r2SCAN+rVV10 gives non-polar orthorhombic (Pbcn) ZrO2 with Sc on 6.25% of the cation sites and Ta on 6.25% of the cation sites (stress-free, one quasi-random Zr28Sc2Ta2O64 cell) (remark: not checked against measurements) a calculated band gap (counting any defect levels) of 4.7 eV.
harmonic transition-state theory on r2SCAN+rVV10//rev-vdW-DF2 gives the reaction Sc(CH3)Br2* + H* → ScBr2* + CH4* on the Al/Sc-terminated Al3Sc(111) surface (remark: the same calculation in rev-vdW-DF2 missed its lab check on barriers; the saddle is only one stage's, and another may be higher; DFT didn't follow the whole path) a log10 of the forward rate constant in s⁻¹ (200 °C, per site at unit coverages) of 3.9, a log10 of the forward rate constant in s⁻¹ (300 °C, per site at unit coverages) of 5.5, a log10 of the forward rate constant in s⁻¹ (400 °C, per site at unit coverages) of 6.7 and a log10 of the backward rate constant in s⁻¹ (300 °C, per site at unit coverages) of 5.8.
optB88-vdW//rev-vdW-DF2 gives the Si-terminated MoSi2(10-11) slab (hexagonal bulk structure) with O2 adsorbed (remark: the same calculation in rev-vdW-DF2 missed its lab check) an adsorption energy (negative if bound) of -2.92 eV and a formation energy (against H2O(g) and H2(g)) of 1.85 eV.
r2SCAN+rVV10 gives the reaction Si-N + HBr → Si-Br + H-N of one molecule with one Si-N bond in Si2N2O in the amorphous state (at one 1.73 Å bond picked for a low transition state, with the attacked Si bonded to 1 O and 3 N, and the leaving N to 3 Si at angles of 93° and 156° to the bond, at the transition state) (remark: a learned potential made the glass; the highest of 2 saddles; the attacked bond doesn't fully break; a higher saddle may lie on the way) a distance from the attacked Si to the leaving N of 1.92 Å, a distance from the attacked Si to the molecule's Br of 2.93 Å, a distance from the molecule's Br to the transferred H of 1.90 Å and a distance from the leaving N to the transferred H of 1.10 Å.